DFT results

Within r²SCAN, ZrCo2Ga3 (P6/mmm) is found to have a mean imaginary part of the interband dielectric function from 800 to 2500 nm of 35. Within r²SCAN, Sc5S7 (C2/m) is found to have a mean imaginary part of the interband dielectric function from 800 to 2500 nm of 4.4. Within r²SCAN, GdRh2Si2 (I4/mmm, no. 139) is found to have a mean imaginary part of the interband dielectric function from 800 to 2500 nm of 41. TbOsB4 (Pbam, no. 55) was studied in r²SCAN, where its mean imaginary part of the interband dielectric function from 800 to 2500 nm equals 20.